Si3H8* → SiH3SiH2SiH2* + H* step on a CoSi(100) slab with Co/Si termination and 2.6 acac per nm² already adsorbed, 1.56 nm² cell, acac: acetylacetonate; optB88-vdW//rev-vdW-DF2 (remark: the same calculation in rev-vdW-DF2 missed its lab check on clean surfaces' barriers; the clean surface's cell may differ in width; the clean surface's value is doubtful); ΔE_a,app (covered − clean), with gas-phase reference states: 2.09 eV
elementary step SiH3N(CH3)2* → SiH2N(CH3)2* + H* on NiSi(111) (Ni/Si termination, N(CH3)2 precoverage 3.5 nm⁻²), 1.16 nm² cell; optB88-vdW//rev-vdW-DF2 (remark: the same calculation in rev-vdW-DF2 missed its lab check on clean surfaces' barriers; the barrier may be far too high, as the path may not begin at the reactant's lowest pose; getting through the layer probably has a higher barrier; it binds differently on the clean surface; the clean surface's value is doubtful); ΔE_a,app (covered − clean), with gas-phase reference states: 1.34 eV
reaction AlH3(N(CH3)3)* → AlH2(N(CH3)3)* + H* on Al-terminated Al3Ta(110) precovered with 3.6 N(CH3)2 per nm², 1.4 nm² cell; r²SCAN+rVV10//rev-vdW-DF2 (remark: the same calculation in rev-vdW-DF2 missed its lab check on clean surfaces' barriers; the layer rearranges into a higher form than its reference, and a lower one may exist; only an estimate, as no saddle converged; it binds differently on the clean surface; the clean surface's value is doubtful; the top lies below the separated reactants or products); ΔE_a,app (covered − clean), with gas-phase reference states: 0.88 eV
the reaction Mo(CH2CHCH2)Cp(CO)2* → Mo(CH2CHCH2)(CO)2* + (Cp)* on Mo(110) precovered with 4.6 O per nm², 1.75 nm² cell; r²SCAN+rVV10//rev-vdW-DF2 (remark: the same calculation in rev-vdW-DF2 missed its lab check on clean surfaces' barriers; the barrier may be too high, as the path starts above the reactants' lowest state; DFT didn't follow the whole path; the clean surface's value is doubtful); ΔE_a,app (covered − clean), with gas-phase reference states: 1.13 eV
CH3CHCH2* → CH2CHCH2* + H* on Ir(211) precovered with 7.3 CO/nm², 1.09 nm² cell; optB88-vdW//rev-vdW-DF2 (remark: the same calculation in rev-vdW-DF2 missed its lab check on clean surfaces' barriers; the layer has a lower arrangement that the search missed; the barrier may be too high, as the path starts above the reactants' lowest state; the layer rearranges into a higher form than its reference, and a lower one may exist); ΔE_a,app (covered − clean), with gas-phase reference states: 0.71 eV
reaction Rh(EtCp)(cod)* + O* → Rh(cyclo[C(CHCH3)CHCHCHCH])(cod)* + OH* on Rh(111) precovered with 7.6 O per nm², 1.57 nm² cell, cod: 1,5-cyclooctadiene; RPBE//rev-vdW-DF2 (remark: the layer has a lower arrangement that the search missed; the search may have missed a lower arrangement of the layer; it binds differently on the clean surface; the clean surface's cell may differ in width); ΔE_a,app (covered − clean), with gas-phase reference states: 0.48 eV
the reaction CH3CH2I* → CH2CH2I* + H* on Ru(0001) precovered with 2.5 acac per nm², 1.59 nm² cell, acac: acetylacetonate; optB88-vdW//rev-vdW-DF2 (remark: the same calculation in rev-vdW-DF2 missed its lab check on clean surfaces' barriers; the barrier may be too high, as the path starts above the reactants' lowest state; the clean surface's cell may differ in width; the clean surface's value is doubtful); ΔE_a,app (covered − clean), with gas-phase reference states: 1.73 eV
reaction SiH2Cl2* → SiHCl2* + H* on Si-terminated NbSi2(10-12) precovered with 7.8 CH3O per nm², 1.53 nm² cell; r²SCAN+rVV10//rev-vdW-DF2 (remark: the same calculation in rev-vdW-DF2 missed its lab check on clean surfaces' barriers; the saddle has no imaginary mode on a rigid slab; the surface itself rearranges; the layer rearranges into a higher form than its reference, and a lower one may exist; it binds differently on the clean surface); ΔE_a,app (covered − clean), with gas-phase reference states: 2.12 eV
reaction MoH2Cp2* → MoH2(cyclo[CCHCHCHCH])(Cp)* + H* on Si-terminated tetragonal MoSi2(112) precovered with 19.4 Mo per nm², 1.65 nm² cell; RPBE//rev-vdW-DF2 (remark: the clean surface's value is doubtful; it binds differently on the clean surface); ΔE_a,app (covered − clean), with gas-phase reference states: -3.04 eV
reaction Ti(N(CH3)2)2Cl2* → Ti(N(CH3)2)Cl2* + N(CH3)2* on Si-terminated C54-TiSi2(111) precovered with 5.1 I per nm², 1.36 nm² cell; optB88-vdW//rev-vdW-DF2 (remark: the same calculation in rev-vdW-DF2 missed its lab check on clean surfaces' barriers; the surface itself rearranges; only an estimate, as no saddle converged; it binds differently on the clean surface); ΔE_a,app (covered − clean), with gas-phase reference states: 1.56 eV
reaction Al(CH3)3* → Al(CH3)2* + CH3* on Al-terminated RuAl(100) precovered with 1.9 dmbd per nm², 1.61 nm² cell, dmbd: 2,3-dimethylbutadiene; rev-vdW-DF2 (remark: this method missed its lab check on clean surfaces' barriers; the clean surface's cell may differ in width); ΔE_a,app (covered − clean), with gas-phase reference states: 0.58 eV
reaction AlCl3* → AlCl2* + Cl* on Al/Sc-terminated Al3Sc(111) precovered with 2.5 (MeCp) per nm², 2.03 nm² cell; r²SCAN+rVV10//rev-vdW-DF2 (remark: the same calculation in rev-vdW-DF2 missed its lab check on clean surfaces' barriers; the saddle has no imaginary mode on a rigid slab; the surface itself rearranges; the layer rearranges into a higher form than its reference, and a lower one may exist; may include a further rebuilding of the surface; the clean surface's cell may differ in width); ΔE_a,app (covered − clean), with gas-phase reference states: 0.28 eV